Computed values

## Cs₃ClI₂ (P3̄m1, trigonal)
r²SCAN+D4 results
calculated band gap: 4.51 eV

## CsNaSe (P4/nmm, tetragonal)
DFT-PBEsol results
remark: without LO-TO splitting
highest zone-center phonon frequency: 189 cm⁻¹

## SnGeS₄ (I4̄, tetragonal), (100) plane strained biaxially by +1.5%
DFT (LDA) results
energy relative to the unstrained cell: 1.606 meV/atom
mean in-plane stress, positive in tension: 0.781 GPa

## CdThF₆ (Fm3̄m, cubic)
r²SCAN+D3(BJ) results
static dielectric constant: 5.6

## PbS2 (I4/mcm)
LC-ωPBE results
volume: 23.1 Å³ per atom

## CaIr2SiPb (I4mm), on the lattice of CaIr2SiGe
DFT-r2SCAN results
mean distance to the nearest neighbour: 2.479 Å
mean distance from the Pb site to its 5 nearest neighbours: 2.601 Å

## La6As2SbBi3 (C2/m)
DFT-PBEsol results
density of states within about 0.4 eV of the Fermi level: 0.239 states/eV per atom
shear modulus (Hill average): 31.95 GPa
Young's modulus (Hill average): 81.17 GPa
Poisson's ratio (Hill average): 0.270
longitudinal speed of sound in a polycrystal: 3.714 km/s
transverse speed of sound in a polycrystal: 2.084 km/s

## L12 Ni₃Fe
PBEsol+DMFT results
largest lasting moment of a d shell in the paramagnet: 2.566 μB
largest instantaneous moment of a d shell: 2.775 μB

## YAgSSe (Cmm2, orthorhombic)
PET-OMat-S (machine-learned potential) results
lowest optical phonon at the zone centre (negative if imaginary): 37.85 cm⁻¹

## HfCr₂ (Fd3̄m, cubic)
SG4 results
calculated band gap: 0.00 eV

## Cs₄PI (R3̄m, rhombohedral)
PET-OMat-S (machine-learned potential) results
elastic constant C44: 2.68 GPa
Poisson's ratio (Hill average): 0.352
longitudinal speed of sound in a polycrystal: 1.657 km/s
transverse speed of sound in a polycrystal: 0.791 km/s
elastic Debye temperature: 68.07 K

## anhydrite (calcium sulphate) (Cmcm, orthorhombic)
LC-ωPBE results
calculated band gap: 13.90 eV